Computed values

HSE06 predicts that interstitial H near the interfaces of the Hf0.5Zr0.5O2/SiO2 stack on Si(001) (1.4 Å into the amorphous Hf0.5Zr0.5O2 from interface 3, the second interface of SiO2 with Hf0.5Zr0.5O2, bonded to 1 O at charge +1, bonded to 1 Hf + 1 Zr at charge -1, Fermi level at the VBM of Si, against H2 molecules) (remark: one site in one model; not converged with the cell's size; not checked against measurements) has a defect formation energy E_f for q = -1 of 0.58 eV.
optB88-vdW//rev-vdW-DF2 gives AlCpCl adsorbed on Al-terminated γ-TiAl(110) (remark: the same calculation in rev-vdW-DF2 missed its lab check; some starts fell apart, so it may be short-lived) a formation energy w.r.t. Al(s) + CH4(g) + HCl(g) + H2(g) of 2.95 eV.
HISS predicts that self-trapped holes (a peroxide at charge +2) in amorphous InGaZnO4 of low density (4.75 g/cm³) (on atoms within a few Å of an O site at the top of the valence band, originally bonded to Ga at 1.85 Å, Zn at 1.99 Å, In at 2.07 Å, Fermi level at the conduction band minimum, against the perfect film) (remark: a learned potential made the glass; not checked against measurements, and a related check on crystals missed; one site in one model) has an E^f (q = +2) of 4.55 eV.
optB88-vdW//rev-vdW-DF2 gives Ti(NH3)Br2 on N/Ti-terminated TiN(100) (remark: the same calculation in rev-vdW-DF2 missed its lab check) a formation energy w.r.t. Ti(s) + HBr(g) + NH3(g) + H2(g) of -5.01 eV.
HSE06 gives O interstitial in amorphous In-Ga-Zn-O (In:Ga:Zn = 1:4:1) (at a site where it rests at charge 0 as a peroxide ion, with O bonded to In at 2.17 Å, In at 2.23 Å, and O bonded to Ga at 1.93 Å, Ga at 2.02 Å, Fermi level at the conduction band minimum, against ½O2) (remark: a learned potential made the glass; not checked against measurements, and a related check on crystals missed; a single hole may be bound too weakly; one site in one model) an E^f (q = -1) of 0.18 eV.
HSE06 (relaxed in HSE06) predicts that an O vacancy in amorphous In-Ga-Zn oxide (In:Ga:Zn = 4:1:1) (mean over sites, Fermi level at the conduction band minimum, against ½O2) (remark: a learned potential made the glass; not checked against measurements) has an E^f (q = +2) of 2.70 eV.
rev-vdW-DF2 gives CoOCp adsorbed on Co(0001) (remark: this method missed its lab check) a formation energy w.r.t. Co(s) + CH4(g) + H2O(g) + H2(g) of 4.80 eV.
RPBE//rev-vdW-DF2 predicts that Al(CH3CH(CH2)CH3)2Cp adsorbed on Al-terminated Al3Ti(110) (remark: the same calculation in rev-vdW-DF2 missed its lab check) has a formation energy E_f with respect to Al(CH3CH(CH2)CH3)2Cp(g) of 0.34 eV and a reaction energy of formation from solid aluminum, gaseous CH4 and gaseous H2 of 13.19 eV.
optB88-vdW//rev-vdW-DF2 gives Cp adsorbed on Al/Ni-terminated NiAl(110) precovered with 12.2 Al per nm² (1.64 nm² cell) (remark: the same calculation in rev-vdW-DF2 missed its lab check on clean surfaces) a formation energy ΔE_f with respect to gaseous CH4 and H2 of 4.94 eV.
r²SCAN gives Cl on O's site in amorphous In-Ga-Zn oxide (In:Ga:Zn = 3:1:1) (at an O site originally bonded to Zn at 2.00 Å, Zn at 2.06 Å, In at 2.12 Å, In at 2.21 Å, Fermi level at the conduction band minimum, against ½Cl2 and ½O2) (remark: a learned potential made the glass; not checked against measurements; one site in one model) an E^f (q = +1) of 1.25 eV.
HSE06 gives an O vacancy near the interface of SiO2 on Si(111) (2.2 Å into the amorphous SiO2 from interface 2, at a site bonded to 2 Si, Fermi level at the VBM of Si, against O2 molecules) (remark: one site in one model; not checked against measurements) a defect formation energy E_f for q = 0 of 5.16 eV.
HSE06 predicts that self-trapped holes (a peroxide at charge +2) in amorphous In-Ga-Zn oxide (In:Ga:Zn = 5:1:3) (on atoms within a few Å of an O site at the top of the valence band, originally bonded to Zn at 1.90 Å, Zn at 1.94 Å, Zn at 1.95 Å, In at 2.64 Å, Fermi level at the conduction band minimum, against the perfect film) (remark: a learned potential made the glass; not checked against measurements, and a related check on crystals missed; a single hole may be bound too weakly; one site in one model) has an E^f (q = +1) of 1.30 eV.
rev-vdW-DF2 gives surface-bound CH2NCH on silicon-terminated NiSi2(111) (remark: this method missed its lab check; the surface itself rearranges) a formation energy taking CH4(g), NH3(g) and H2(g) as reference states of 2.95 eV.
HSE06 gives an O vacancy in amorphous Ga2O3 (mean over 25 sites with 3 Ga around the O site, Fermi level at the conduction band minimum, against ½O2) (remark: a learned potential made the glass; not checked against measurements) an E^f (q = +2) of 5.14 eV.
r2SCAN+rVV10//rev-vdW-DF2 predicts that adsorbed CH2C(O)CHC(CH)O on Rh(111) with preadsorbed CO at 6.0 per nm² (1.01 nm² cell) (remark: the same calculation in rev-vdW-DF2 missed its lab check on clean surfaces; the slab's lower magnetic state isn't used) has a formation energy taking CH4(g), H2O(g) and H2(g) as reference states of 6.37 eV and a coverage-induced change in adsorption energy from the clean surface (positive if weaker) of 0.34 eV.
DD-PBE0 gives O interstitial in amorphous In-Ga-Zn-O (In:Ga:Zn = 10:1:1) (at a site where it rests at charge 0 as a peroxide ion, with O bonded to In at 2.23 Å, In at 2.25 Å, and O bonded to Zn at 1.97 Å, In at 2.26 Å, In at 2.41 Å, Fermi level at the conduction band minimum, against ½O2) (remark: a learned potential made the glass; not checked against measurements, and a related check on crystals missed; one site in one model) an E^f (q = 0) of 0.93 eV and an E^f (q = -2) of -0.44 eV.